* reaction Co(iPr-amd)2* → Co(iPr-amd)* + iPr-amd* on Co/Si-terminated CoSi(100) precovered with 10.2 H per nm², 1.56 nm² cell, iPr-amd: N,N'-diisopropylacetamidinate: RPBE//rev-vdW-DF2 (remark: close to its periodic image, so may depend on the cell's size; only an estimate, as no saddle converged; may be bound too weakly, as this method favours another spin; the reactant is unbound in this method, so this means little; the top lies below the separated reactants or products) activation barrier from the adsorbed reactant -0.69 eV
* amorphous Ga-Zn oxide (Ga:Zn = 1:1), O atom (bonded to 1 Ga and 2 Zn; 3.11 Å from the defect) at an O vacancy with one H 4.0 Å away (charge -1; as H on metal; the missing O was bonded to 2 Ga and 2 Zn; the metals nearest to the vacant site are Ga at 1.3 Å, Zn at 1.8 Å, Zn at 2.1 Å, Zn at 3.2 Å and Zn at 3.4 Å): DFT (r2SCAN) (remark: not checked against measurements; a learned potential made the glass; metals trap two of the electrons; without the cell's charged background, about 0.2 eV higher per unit of positive charge; with the core hole its sign may differ) initial-state O 1s binding-energy shift (relative to its element's mean in the defect-free film) -0.47 eV, initial-state O 1s binding-energy shift (relative to the same atom without the defect) 0.07 eV